Formula & System & Functional & Remark & Result \\
\hline
substitutional In on an Hf site near the amorphous HfO$_2$/amorphous In$_3$GaZn$_2$O$_8$ interface & 2.1 Å into the amorphous HfO2 from interface 1, at a site bonded to 8 O & r2SCAN & one site in one model; a metastable level in HSE06; involves a charge at which the stack's own anions bond to each other; the same calculation in HSE06 missed its lab check & trap energy E$_T$ − E$_V$ for the +1/0 transition, with respect to the a-In$_3$GaZn$_2$O$_8$ valence band 0.15 eV \\
C on O's site with added H near the interface of amorphous Al2O3 on amorphous In3GaZn2O8 & 2.3 Å into the amorphous In3GaZn2O8 from interface 1 & HSE06 & one site in one model; one charge is only metastable; the glass itself may hold the carrier; the passivant doesn't stay bonded at the defect; includes a wider rearrangement of the stack; an unsure charge correction; this method missed its lab check & trap energy E$_T$ − E$_V$ for the +5/-1 transition, with respect to the a-In$_3$GaZn$_2$O$_8$ valence band 2.74 eV \\